With HSE06, we obtain for a (0001)-cut slab of Nb5Ta2 (about 13 Å thick ({111} on the underlying cubic axes), with V for the outermost Ta) (remark: doubtful: the result may owe much to the strain of another method's geometry) a magnetic moment of 0.18 μB/atom.

With PBEsol, we obtain for a neutral vacancy on the Mg sublattice (next to 2 Ga and 10 Mg) in CrGaMg14 (P-6m2) (32-atom cell) (remark: doubtful) a net spin moment of the cell of 7.539 μB.

With rev-vdW-DF2, we obtain for K3LaBr6 (R-3) (remark: doubtful: it includes the strain energy of another functional's geometry) a formation energy of -2.14 eV/atom.

With PBEsol, we obtain for C-site N (next to 6 Zr) in C4HfZr3 (R-3m) (1 in 16) a substitution energy of -2.38 eV.

Calculations on BiSbSc8Te6 (Fmm2) with PBEsol yield a calculated band gap of 0.00 eV.

With HSE06, we obtain for InMg2N(11-20) surface (R-3m) (8.0 Å film) a calculated band gap of 0.00 eV.

With LDA, we obtain for Al3Ir2PdZr3 (P-62m) a density of states within about 0.4 eV of the Fermi level of 0.431 states/eV per atom.

With PET-OMat-S+D3(BJ) (machine-learned potential), we obtain for HfSe3TeZr (C2/m) a volume of 25.7 Å³/atom.

With HISS, we obtain for Gd3InO6 (R-3) a calculated widest gap near the Fermi level of 5.746 eV, a calculated gap between filled and empty levels of 5.746 eV and a largest spin moment on one atom of 6.922 μB.

Calculations on Na2O3U(0 1 0) surface (C2/m) (5.1 Å film) with rVV10+U yield a magnetic moment of 0.33 μB/atom.

With r2SCAN, we obtain for Bi2SbTe(11-20) surface (R-3m) (11.5 Å film) (remark: doubtful: it includes the strain energy of another functional's geometry) a surface energy of 0.23 J/m2.

With HSE12s, we obtain for AlInMg(1 0 0) surface (P4/nmm) (10.8 Å film) a calculated band gap of 0.00 eV.

With vdW-DF-C09, we obtain for Ca4La(11-20) surface (R-3m) (5.7 Å film) a work function of 1.60 eV.

With PBEsol, we obtain for Fe4Hf5Nb(1 0 1) surface (P4/mmm) (6.1 Å film) a surface energy of 2.73 J/m2.

With rMS-RPBEl, we obtain for Re-site Ta in tetragonal Ba2CaO6Re (1 in 4) (remark: doubtful: it includes the strain energy of another functional's geometry) a substitution energy of -5.47 eV.

With SCAN+rVV10, we obtain for CaGeNi(1 0 0) surface (P4/nmm) (10.3 Å film) a density of states within about 0.2 eV of the Fermi level of 0.765 states/eV per atom.